{"compound": "LiYPtSi", "space_group": "F-43m, cubic", "method": "DFT-r2SCAN", "density [g/cm³]": 7.948, "mean distance to the nearest neighbour [Å]": 2.787, "lattice constant a [Å]": 6.436, "mean distance from the Pt site to its 8 nearest neighbours [Å]": 2.787}
{"compound": "FeIr2Mg3", "space_group": "P4/mmm, tetragonal", "method": "MACE-MPA-0 (machine-learned potential)", "remark": "not the ground state", "elastic constant C44 [GPa]": 72.90, "Poisson's ratio (Hill average)": 0.354}